First-principles data

Compound  Space group  System  Functional  Remark  Result
low quartz (SiO2)  -  Si-site Ge next to Si-site Ge, charge -1, spin 1/2, about C1 symmetry, nucleus: O with 1 Si at 1.58 Å and 1 Ge at 1.80 Å, 1.8 Å from the atom with the most spin  DD-PBE0 on HSE06 geometries  this charge is never the stable one  isotropic ¹⁷O hyperfine coupling a -46.7 MHz; axial ¹⁷O hyperfine coupling b (A∥ = a + 2b) -2.91 MHz; quadrupole coupling eQVzz/h of ¹⁷O -6.13 MHz; net spin on the atom (in its Voronoi cell) 0.020 electrons
HfO2  Pca2_1  O vacancy defect, charge -1, spin 1/2, on the O site with 4 Hf at a mean 2.18 Å, about C1 symmetry, nucleus: O with 3 Hf at 2.02 to 2.17 Å, 5.5 Å from the atom with the most spin  HSE  the electron may be partly the host's own  isotropic ¹⁷O hyperfine coupling a -7.29 MHz; axial ¹⁷O hyperfine coupling b (A∥ = a + 2b) -0.84 MHz; quadrupole coupling eQVzz/h of ¹⁷O 1.72 MHz; field-gradient asymmetry η 0.60; net spin on the atom (in its Voronoi cell) 0.007 electrons; net s spin on the atom (in its PAW sphere) 0.001 electrons
sapphire (Al2O3)  -  oxygen divacancy, charge -1, spin 1/2, about Ci symmetry, nucleus: O with 4 Al at 1.84 to 1.97 Å, 3.04 Å from the atom with the most spin, mean of 2 alike  HSE  -  isotropic ¹⁷O hyperfine coupling a -20.2 MHz; axial ¹⁷O hyperfine coupling b (A∥ = a + 2b) -1.72 MHz; quadrupole coupling eQVzz/h of ¹⁷O 2.15 MHz; field-gradient asymmetry η 0.66; net spin on the atom (in its Voronoi cell) 0.014 electrons; net s spin on the atom (in its PAW sphere) 0.002 electrons
HfZrO4  Pc  Al on Zr's site, polar orthorhombic phase, Hf and Zr in alternate (001) planes, charge +1, spin 1, about C1 symmetry, nucleus: O with 1 Al at 1.95 Å, 1 Zr at 2.05 Å and 1 Hf at 2.19 Å, 2.4 Å from the atom with the most spin  DD-PBE0 on HSE06 geometries  a lower, rearranged state exists  isotropic ¹⁷O hyperfine coupling a -15.7 MHz; axial ¹⁷O hyperfine coupling b (A∥ = a + 2b) -10.7 MHz; quadrupole coupling eQVzz/h of ¹⁷O -1.90 MHz; net spin on the atom (in its Voronoi cell) 0.170 electrons